{"formula": "germanium diselenide", "sg": "I-42d, No. 122", "xc": "r²SCAN", "onset of strong absorption (10 per μm) [eV]": 2.499, "reflectance at 589 nm [%]": 27.24, "refractive index at 589 nm": 3.183, "extinction coefficient at 589 nm": 0.002, "refractive index at 193 nm": 1.978, "extinction coefficient at 193 nm": 1.849, "experimental value": "GeSe2 (phase not stated): refractive index = 2.83 (at 589 nm, middle principal value)"}